Simulation summary

With rev-vdW-DF2//r²SCAN+rVV10, we obtain for the etch step (*O)2SiF2 + HF(g) + iPrOH(g) → (*O)SiF3 + *OH + CH3(CH(CH3)(OH))(g) (HF breaking the Si-O back bond, with iPrOH as the proton's relay; once the site has reacted with 1 HF) on OH-terminated amorphous SiO2 (4.1 OH nm⁻²) (at the Si that starts bonded to F at 1.57, F at 1.58, O at 1.60 and O at 1.61 Å, whose 1.61 Å bond breaks, 1.45 nm² cell) (remark: not checked against measurements; one patch of a glass that a learned potential made; one site of one small amorphous model; the surface is metastable, as it has a lower form) a pre-reaction coadsorption energy of the two molecules (negative values indicate binding) of -1.48 eV, an energy of reaction for infinitely separated reactants and products of -0.59 eV, an energy change on forming the adsorbed products from the separated reactants of -1.27 eV and a desorption energy of the gas-phase product of 0.67 eV.
With LDA, we obtain for boron-doped wurtzite Al0.75Sc0.25N (8.33% of cation sites) (stress-free, one quasi-random Al32Sc12B4N48 cell, uniform polarization reversal through the layered hexagonal structure) a Ps = ΔP/2 along the c axis of 122.4 μC/cm².
With transition-state theory on RPBE//r²SCAN+rVV10, we obtain for the reaction H* + H* → H2(g) (recombinative desorption) at neighbouring atoms of two dimers in one row (Ge-H and Ge-H) on H-covered Ge(001)-2×1, with one Ga atom as the first atom's partner in its dimer (no H on Ga, 2.56 nm² cell) (remark: r2SCAN+rVV10 missed its lab check on barriers) a log10[k(300 °C)/s⁻¹] of 1.7, a log10[k(400 °C)/s⁻¹] of 3.4 and a log10[k(500 °C)/s⁻¹] of 4.7.
Calculations on ion-pair production in the gas phase (e + SiI3 → SiI2⁺ + I⁻ + e) with CCSD(T)//ωB97X-D3(BJ) (remark: not checked against measurements) yield a reaction threshold energy from thermochemistry at 0 K of 7.20 eV.
With scalar-relativistic r²SCAN, we obtain for an isolated pair of neutral Cl and Sb atoms (lowest electronic state found, spin-unrestricted) a net number of unpaired electrons at 2 Å of 2 and a net number of unpaired electrons at 2.2 Å of 2.
With rev-vdW-DF2, we obtain for SiH3SiH2 adsorbed on Si-terminated CoSi2(111) precovered with 5.4 SiCl per nm² (1.12 nm² cell) (remark: this method missed its lab check on clean surfaces) a formation energy w.r.t. SiH4(g) + H2(g) of -0.85 eV.
With rev-vdW-DF2, we obtain for an ordered monolayer of the alkene C14H28 (Si-H* + R-CH=CH2 → Si-CH2CH2R*, R = dodecyl) on (111) face of Si with one Si–H bond per top-layer atom (3.13 molecules per nm², 2 per cell) (remark: this kind of calculation missed its lab check; such tilts were far too large) an average chain tilt angle with respect to the surface normal of 57.5 deg.
Calculations on a surface Ni atom (bonded to 4 Si, and to Cl of the adsorbate; 0.1 Å above the adsorbate-free surface's top heavy atom) beside intact adsorbed Si2Cl6 on bare NiSi(010), in the setting Pnma, whose b is the shortest axis (coverage 0.89 per nm²) with r²SCAN ΔSCF on r²SCAN+rVV10 geometries (remark: its lab check passed, but had no case like this; the thin slab distorts; the surface is metastable, as it has a lower form; its calibration, in a metal, may not carry over; at best metastable, as a reacted form is lower) yield a Ni 2p3/2 BE (vs. EF, one-point calibration to experiment) of 852.87 eV.
Calculations on the reaction TaNBr* + H* → TaN* + HBr* on N-terminated ε-TaN(10-11) with harmonic transition-state theory on rev-vdW-DF2 (remark: this method missed its lab check on barriers; probably too high; only an estimate, as no saddle converged) yield a log10 of the forward rate constant in site⁻¹ s⁻¹ at 200 °C and unit coverages of -21.3, a log10 of the forward rate constant in site⁻¹ s⁻¹ at 300 °C and unit coverages of -15.1, a log10 of the forward rate constant in site⁻¹ s⁻¹ at 400 °C and unit coverages of -10.8 and a common logarithm of the rate constant of the back reaction in s⁻¹ per site, at 300 °C and unit coverages of 8.5.
Calculations on ZrO2:Sn (Pca2₁, Sn on 6.25% of cation sites) (stress-free, one quasi-random Zr30Sn2O64 cell, uniform polarization reversal with the polar and spacer layers swapping roles) with r²SCAN (remark: the same calculation in r2SCAN+rVV10 missed its lab check; another path to the same state is lower; real films switch at far lower fields) yield an intrinsic switching field from the maximum slope of the energy path, forward of 10.5 MV/cm and an intrinsic switching field from the maximum slope of the energy path, backward of 10.5 MV/cm.
With scalar-relativistic PBE0, we obtain for the nitrogen–scandium neutral-atom pair in isolation (lowest electronic state found, spin-unrestricted) (remark: unlike r2SCAN's) a net number of unpaired electrons at 0.125 Å of 2, a net number of unpaired electrons at 0.15 Å of 2, a net number of unpaired electrons at 0.2 Å of 2, a net number of unpaired electrons at 0.25 Å of 2, a net number of unpaired electrons at 0.3 Å of 2 and a net number of unpaired electrons at 0.35 Å of 2.
Calculations on Al_5 cluster adsorbed on W(110) (lowest heaped or upright form) with r²SCAN+rVV10 yield a shortest Al-Al distance in the cluster of 2.55 Å, a distance to the nearest surface W atom of 2.52 Å, a Σm_Hirshfeld over the cluster atoms (spin only) of 0.0 Bohr magnetons and a cluster/support interaction energy with the isolated cluster kept at its adsorbed geometry (positive for attraction) of 13.10 eV.
Calculations on CH3CC adsorbed on Al-terminated Al3Ti(110) with optB88-vdW//rev-vdW-DF2 (remark: the same calculation in rev-vdW-DF2 missed its lab check) yield a formation energy w.r.t. CH4(g) + H2(g) of 3.41 eV.
Calculations on the ligand transfer F* + B(CH3)3 → CH3* + BF(CH3)2, which hands CH3 to a top Zn atom (originally bonded to 4 F and 1 O) on fluorine-passivated wurtzite ZnO(10-10) with 11.9 fluorine atoms per nm² (1.34 nm² cell) with RPBE//r²SCAN+rVV10 (remark: not checked against measurements; the surface is metastable, as it has a lower form) yield a reactant adsorption energy before reaction (negative means binding) of 0.48 eV, a reaction energy at infinite separation of both reactants and products of -0.08 eV, an energy of the adsorbed product state with respect to the separated reactants of 0.34 eV, a product desorption energy of -0.41 eV and a net reaction energy including product desorption, relative to the separated reactants, for the lowest-energy surface form found of -0.32 eV.
Calculations on S substituting for Si at the coincidence interface of tetragonal MoSi2(110) with Ru(0001) (most stable site, one solute atom per 1.24 nm², matched at 7:19 surface cells, rotated by 4.2°, Ru strained by 1.6% and 1.3%) with r²SCAN (remark: an idealized interface, with no sites tried inside the Ru) yield a minimum S-Ru distance from the solute of 2.37 Å, a minimum S-Mo distance from the solute of 2.49 Å, a minimum S-Si distance from the solute of 2.63 Å, a Bader charge of the S solute of -0.89 e and a Voronoi volume of the S solute of 13.6 Å³.
Calculations on the oxidative addition CuCl(g) + CH3CH2I(g) → Cu(C2H5)ClI(g) with PBE0-D3(BJ)//ωB97X-D3(BJ) (remark: the same calculation in ωB97M-V missed its lab check on transition metals' reaction enthalpies; a species has a lower, rearranged form; a species is a high-lying triplet, not what would really form) yield a ΔHr(T = 298 K) of 32.9 kJ/mol.
With HSE06-D3(BJ)//r²SCAN+rVV10, we obtain for the reaction Al* + 3 F* + DME(g) → Al vacancy + AlF3(DME)(g) (DME = 1,2-dimethoxyethane) at a top Al atom (originally bonded to 3 O and 3 F) on α-Al2O3(0001) slab with a fluorinated surface holding 15.3 F per nm² (1.37 nm² cell) (remark: not checked against measurements) an overall reaction energy per removed atom of 3.03 eV.
With transition-state theory on r²SCAN+rVV10, we obtain for the reaction As (adatom) + Si (top layer) → As (top layer) + Si (adatom) (an adatom's exchange into the top layer) on clean Si(001)-2×1 with +3.0% in-plane biaxial strain (2.51 nm² cell) (remark: not checked against measurements; a bare dimer is flat rather than buckled in some state; a structure isn't fully relaxed; its electronic state is in doubt; on this stretched face a flat dimer may be lower) a log10[k(400 °C)/s⁻¹] of 4.5, a log10[k(600 °C)/s⁻¹] of 6.5, a log10[k(800 °C)/s⁻¹] of 7.7 and a log10[k(1000 °C)/s⁻¹] of 8.6.
Calculations on gaseous InMe3(NMe3)⁻ (doublet, in loosely held pieces, anion of: trimethyl(trimethylamine)indium) with ωB97X-D3(BJ) (remark: the ion is at best metastable) yield a q_Hirshfeld(In) of 0.13 e and a Hirshfeld ρs(In) of 0.69.
With ωB97M-V//ωB97X-D3(BJ), we obtain for the separation of W(PH3)⁺ into W⁺ and PH3 fragments in vacuum (remark: not checked against measurements; includes a large, rough spin-orbit shift) an E_diss at 0 K of 2.31 eV.
Calculations on the aluminum–iodine neutral-atom pair in isolation (lowest electronic state found, relative to the separate atoms) with scalar-relativistic LDA (remark: not checked against measurements) yield an interaction energy at a separation of 1.2 Å of 55.40 eV, an interaction energy at a separation of 1.3 Å of 37.97 eV, an interaction energy at a separation of 1.4 Å of 25.45 eV, an interaction energy at a separation of 1.5 Å of 16.34 eV, an interaction energy at a separation of 1.6 Å of 9.750 eV and an interaction energy at a separation of 1.8 Å of 1.726 eV.
With PBEsol on HSE06 geometries, we obtain for oxygen at the carbon position next to oxygen at the carbon position in 4H-SiC (4H polytype, charge -1, spin 1/2, on the hexagonal site of C and the hexagonal site of C, about C1 symmetry, nucleus: Si with 3 C at 1.90 to 1.95 Å, 2.98 Å from the atom with the most spin) a net unpaired spin inside the atomic Voronoi polyhedron of 0.095 electrons.
Calculations on the gas-phase oxidative addition MoCp(CO)(NO) + NH3 → MoH(NH2)Cp(CO)(NO) with ωB97M-V//ωB97X-D3(BJ) (ωB97X-V for some structures) (remark: this method missed its lab check on activation energies) yield an enthalpy of activation at 298 K (singlet pathway, from separated reactants) of 13.8 kJ/mol.
With r²SCAN-D4//ωB97X-D3(BJ), we obtain for the gas-phase dissociative electron attachment e⁻ + ZrCpH3 → ZrH3 + Cp⁻ (remark: not checked against measurements) a reaction threshold energy from thermochemistry at 0 K of 2.82 eV.
Calculations on the gas-phase reaction GeMeF3 → GeMeF2 + F with PBE0-D3(BJ) yield a bond strength as the dissociation enthalpy at T = 298 K of 522.9 kJ/mol and a ΔS_rxn at 298 K and 1 bar of 153 J/(mol K).
With PBE0-D3(BJ), we obtain for the gas-phase reaction IrCp(CO)(thf) → IrCp(CO) + THF (thf: tetrahydrofuran) (remark: not checked against measurements; a ground state's spin is unsure) a bond strength as the dissociation enthalpy at T = 298 K of 97.1 kJ/mol and a ΔS_rxn at 298 K and 1 bar of 182 J/(mol K).
With HSE06 on r²SCAN+rVV10 geometries, we obtain for Hf0.5Zr0.5O2 (polar orthorhombic, Pca2_1) co-doped with Gd on 6.25% and Si on 3.12% of cation sites, with charge-compensating vacancies on 1.56% of the O sublattice (stress-free, one quasi-random Zr15Hf14Gd2SiO63 cell, uniform polarization reversal with the polar and spacer layers swapping roles) (remark: includes an atom's hop to another site; 4f levels left out) a calculated band gap Eg (at the transition state) of 5.7 eV.
Calculations on O atom elimination from MoO2Cl2 upon gas-phase electron capture to leave the MoOCl2⁻ anion with B2GP-PLYP-D3(BJ)//ωB97X-D3(BJ) (remark: not checked against measurements) yield a reaction threshold energy from thermochemistry at 0 K of 4.33 eV.
Calculations on rock salt GaN with Zn on 4.17% of the cation sites and O on 4.17% of the anion sites (stress-free, one quasi-random Ga46Zn2N46O2 cell) with r²SCAN+rVV10 (remark: not checked against measurements) yield a unit-cell dimension a of 4.214 Å.
Calculations on a single Rh adatom on diamond(111), with one H on each top C atom with r²SCAN+rVV10 (remark: this method missed its lab check on metal adatoms; it has partly or wholly broken a bond of the surface) yield an adatom adsorption energy, E_ads = E(slab+atom) − E(slab) − E(atom) of -1.543 eV.
With r²SCAN on a learned potential's geometries, we obtain for an additional H atom in a-Ni50Zr50 (mean over cells) (remark: a learned potential made the glass) a mean hop length along the easiest endless path of 1.3 Å.
With ωB97M-V//ωB97X-D3(BJ), we obtain for ion-pair production in the gas phase (e + NbOCl2 → NbCl2⁺ + O⁻ + e) (remark: not checked against measurements; unsure, as CCSD(T) disagrees) a reaction threshold energy from thermochemistry at 0 K of 13.77 eV.